| Crystal | System | Method | Remark | Result |
|---|---|---|---|---|
| CH2CHCCH(ads) → CH2CHCC(ads) + H(ads) on C54-TiSi2(131) (Si/Ti termination, a < b < c) | - | optB88-vdW//rev-vdW-DF2 | the same calculation in rev-vdW-DF2 missed its lab check | energy barrier for the surface reaction from the adsorbed initial state 1.12 eV; apparent activation energy relative to the gas-phase reactant -2.31 eV |
| the reaction Al(N(CH3)2)3I* → Al(N(CH3)2)2I* + N(CH3)2* on Al-terminated D023-ZrAl3(110) | - | r²SCAN+rVV10//rev-vdW-DF2 | the same calculation in rev-vdW-DF2 missed its lab check | energy barrier for the surface reaction from the adsorbed initial state 0.39 eV |
| the reaction CH3OH* → CH3O* + H* on Ru(10-15) precovered with 8.9 CO per nm² | 1.35 nm² cell | r²SCAN+rVV10//rev-vdW-DF2 | the same calculation in rev-vdW-DF2 missed its lab check on clean surfaces' barriers; the layer rearranges into a higher form than its reference, and a lower one may exist; the search may have missed a lower arrangement of the layer | energy barrier for the surface reaction from the adsorbed initial state 0.74 eV; E_TS − E(separately adsorbed products) 1.10 eV; transition-state destabilization relative to the clean surface, both energies referenced to the gas (positive = less stable) 0.25 eV |
| dissociation of adsorbed AlFI into AlI* and F* on Al-terminated Ni2Al3(10-11) | - | optB88-vdW//rev-vdW-DF2 | the same calculation in rev-vdW-DF2 missed its lab check | energy barrier for the surface reaction from the adsorbed initial state 0.37 eV |
| surface reaction CHCHCCHCHCHCCO_ads → CHCHCCHCHCHC_ads + CO_ads over Rh(100) | - | r²SCAN+rVV10//rev-vdW-DF2 | the same calculation in rev-vdW-DF2 missed its lab check | energy barrier for the surface reaction from the adsorbed initial state 0.62 eV |
| reaction Mo(CH2CHCH2)Cp(CO)2* → Mo(CH2CHCH2)Cp(CO)* + CO* on Mo(321) precovered with 1.8 (Cp) per nm² | 1.67 nm² cell | RPBE//rev-vdW-DF2 | an adsorbate's ring lies on the surface, and has nearly left its metal; it may split as it lands | energy barrier for the surface reaction from the adsorbed initial state 0.36 eV |
| reaction Ir(MeCp)(chd)* → Ir(chd)* + (MeCp)* on Ir(111) precovered with 7.4 O per nm² | 1.61 nm² cell, chd: 1,3-cyclohexadiene | r²SCAN+rVV10//rev-vdW-DF2 | the same calculation in rev-vdW-DF2 missed its lab check on clean surfaces' barriers; an adsorbed state may be short-lived; the path may rise further; only an estimate, as no saddle converged | energy barrier for the surface reaction from the adsorbed initial state 1.02 eV |
| decomposition of chemisorbed or physisorbed SiH3I to surface-bound SiH3 and I on Co/Si-terminated CoSi2(110) | - | r²SCAN+rVV10//rev-vdW-DF2 | the same calculation in rev-vdW-DF2 missed its lab check; it probably has a faster way to split | energy barrier for the surface reaction from the adsorbed initial state 0.10 eV; apparent activation energy relative to the gas-phase reactant -1.62 eV |
| the reaction CH3CHCHC* → CH2CHCHC* + H* on Co(0001) | - | optB88-vdW//rev-vdW-DF2 | the same calculation in rev-vdW-DF2 missed its lab check | energy barrier for the surface reaction from the adsorbed initial state 0.48 eV |
| SiH3Cl* → SiH2Cl* + H* step on IrSi(011) with Si termination, axes b < a < c, and 8.9 Cl per nm² preadsorbed | 1.57 nm² cell | r²SCAN+rVV10//rev-vdW-DF2 | the same calculation in rev-vdW-DF2 missed its lab check on clean surfaces' barriers; the saddle has no imaginary mode on a rigid slab; DFT didn't follow the whole path | energy barrier for the surface reaction from the adsorbed initial state 0.60 eV; transition-state destabilization relative to the clean surface, both energies referenced to the gas (positive = less stable) 0.77 eV |
| dissociation of adsorbed CH2C(C)CH into adsorbed CH2CC and CH on the (101) surface of θ-CuAl2, Al/Cu-terminated | - | RPBE//rev-vdW-DF2 | - | energy barrier for the surface reaction from the adsorbed initial state 1.46 eV |
| CH2CCH* → CHCCH* + H* on the Mo/Si-terminated (110) surface of tetragonal MoSi2 | - | RPBE//rev-vdW-DF2 | - | energy barrier for the surface reaction from the adsorbed initial state 0.87 eV |
| CCHCHCCHC(ads) → CCHCHC(ads) + CHC(ads) on mixed-terminated (Al/Ru) RuAl(110) | - | rev-vdW-DF2 | this method missed its lab check | energy barrier for the surface reaction from the adsorbed initial state 1.15 eV |
| Hf(NH)Br(ads) → HfBr(ads) + NH(ads) on mixed-terminated (Hf/N) HfN(100) | - | optB88-vdW//rev-vdW-DF2 | the same calculation in rev-vdW-DF2 missed its lab check | energy barrier for the surface reaction from the adsorbed initial state 2.67 eV |
| Si3H8(ads) → SiH3SiHSiH3(ads) + H(ads) on acac-precovered (1.9 nm⁻²) Ni/Si-terminated NiSi(111) | 1.54 nm² cell, acac: acetylacetonate | optB88-vdW//rev-vdW-DF2 | the same calculation in rev-vdW-DF2 missed its lab check on clean surfaces' barriers; an adsorbed state may be short-lived | energy barrier for the surface reaction from the adsorbed initial state 0.07 eV |
| CH3CH2CH2CH* → CH3CH2CH2C* + H* step on the (001) face of Al/Cu-terminated η2-CuAl, indexed with b < c < a | - | optB88-vdW//rev-vdW-DF2 | the same calculation in rev-vdW-DF2 missed its lab check | energy barrier for the surface reaction from the adsorbed initial state 1.73 eV |